Calculated properties

compound & space group & case & functional & calculated Eg^dir [eV] \\
\hline
cubic Pb₂SnTiO₆ & Fm3̄m, cubic & - & DFT-PBEsol & 2.569 \\
orthorhombic sodium monouranate & Pbam, orthorhombic & +1.5% shear strain between [010] and [100] & DFT-r2SCAN & 2.148 \\
triclinic ordered Ta₁.₅Nb₀.₅SnS₆ & P1, triclinic & - & DFT-r2SCAN & 0.813 \\
orthorhombic ordered Mg₀.₂₅Zn₀.₇₅S₀.₅Se₀.₅ & Pmm2, orthorhombic & - & DFT-r2SCAN & 2.400 \\
tetragonal RbAuC₂ & P4₂/mmc, tetragonal & - & rMGGAC & 2.537 \\
orthorhombic RbScGaF₇ & Amm2, orthorhombic & -2.4% uniaxial strain along [001] & WC & 4.834 \\
triclinic C₂₈H₂₆Si₂ & P1̄, triclinic & - & M08-SO & 3.857 \\
C40 molybdenum disilicide & - & - & Hartree-Fock & 5.957 \\